[HSE06+D3] AgCd2InSe4 (I-42m): formation energy = -0.58 eV per atom
[r²SCAN] PdIr₅RhMn₅Cr (I4mm, tetragonal): formation energy = -0.40 eV per atom
[r²SCAN] La3NiBi (Pnma): formation energy = -0.61 eV per atom
[r²SCAN] ZnMg₇ScLi (P4/nmm, tetragonal): formation energy = -0.04 eV per atom
[r²SCAN] CrV₈Ti₃B₄C₈ (Amm2, orthorhombic): formation energy = -0.69 eV per atom
[HSE06+D3] Li₃(CO₃)(OH) (P1̄, triclinic): formation energy = -1.88 eV per atom
[r2SCAN+D4] zirconium pentatelluride (ZrTe₅) (Cmcm, orthorhombic): formation energy = -0.58 eV per atom
[r2SCAN+rVV10] Hf₆C₅As₂ (R3̄m, rhombohedral): formation energy = -0.97 eV per atom
[r²SCAN] RhSrGe₃ (I4mm, tetragonal): formation energy = -0.60 eV per atom
[r²SCAN] Zn₂Ir₄CoSiB₂ (P4/mbm, tetragonal): formation energy = -0.37 eV per atom
[r²SCAN] Au₃Co₂Mo₃ (P2/m, monoclinic): formation energy = 0.17 eV per atom
[r²SCAN] stannite Cu2CdSiTe4 (I-42m): formation energy = -0.23 eV per atom
[r2SCAN+rVV10] BiSb₃Te₆ (R3m, rhombohedral): formation energy = -0.17 eV per atom
[r2SCAN+U+rVV10] Mo₄KO₈ (I4/m, tetragonal): formation energy = -2.02 eV per atom
[r2SCAN+rVV10] SnCaTe₂ (P4/mmm, tetragonal): formation energy = -1.10 eV per atom
[r²SCAN] vacancy-ordered double perovskite rubidium hexaiodoplatinate(IV): formation energy = -0.92 eV per atom
[r2SCAN+U] W₂Bi₇YTe₂O₂₄ (P1, triclinic): formation energy = -1.76 eV per atom
[r2SCAN+rVV10] KNaBi2Te4 (R-3m): formation energy = -0.69 eV per atom
[r²SCAN] Tc₃Zr₄BaSb (I4/mmm, tetragonal): formation energy = -0.59 eV per atom
[r2SCAN+rVV10] Sn₄Sc₁₈N₁₇ (P3̄m1, trigonal): formation energy = -1.99 eV per atom
[LDA] Nb₉K₄O₁₆ (Fmm2, orthorhombic): formation energy = -2.62 eV per atom
[r²SCAN] Al₃SrGe (P4/mmm, tetragonal): formation energy = -0.29 eV per atom
[r²SCAN] orthorhombic silver niobium oxide (Pbcm, orthorhombic): formation energy = -2.08 eV per atom
[r²SCAN] Hf₃Ca₈GeO₁₆ (P2₁/m, monoclinic): formation energy = -3.32 eV per atom
[r²SCAN] Cd₂Ir₃P (P4₁32, cubic): formation energy = -0.16 eV per atom
[r2SCAN+U] Mo₈PtCo₇Sr₁₆O₄₈ (P1̄, triclinic): formation energy = -2.46 eV per atom
[r²SCAN] silver(I) phosphate (Ag₃PO₄) (P4̄3m, cubic): formation energy = -1.19 eV per atom; vs measured: Ag3PO4 (cubic, P-43n): formation enthalpy -990 kJ/mol (298 K)
[r²SCAN] Ba2Sc8Mg7Zr16C19 (P-3m1): formation energy = -0.74 eV per atom
[r2SCANh] Al₂MgSe₄ (R3̄m, rhombohedral): formation energy = -1.18 eV per atom
[r²SCAN] Al₃ZnZr₁₂ (Im3̄m, cubic): formation energy = -0.27 eV per atom
[r²SCAN] zinc-blende Sn₀.₅Ge₀.₅: formation energy = 0.03 eV per atom
[r²SCAN] K₃Ba₇₀B₂₄O₇₂P₂₃ (P3̄, trigonal): formation energy = -2.46 eV per atom